Calculated properties

r2SCAN+rVV10 predicts that a full inhibitor layer of (dimethylamino)dimethyl(3,3,3-trifluoropropyl)silane (bound by SiMe2(C2H4CF3)(NMe2) → SiC7H15NF3* + ½ H2) on clean (0001) surface of ruthenium (1.57 nm² cell, 1.9 molecules per nm²) (remark: this method missed its lab check on layers' densities and losses) has a mean per-molecule reaction energy (ΔE) of -1.46 eV and a re-adsorption reaction energy of the least strongly bound molecule of -1.23 eV. r2SCAN meta-GGA predicts that Ga on Cu's site at the top of the slip by 1/2[1-10] on (110) in Cu (space group #225) (remark: not checked against measurements) has a ΔE$_{seg}$ (site adjacent to the fault plane, nearest position, negative = segregation favored) of -0.097 eV.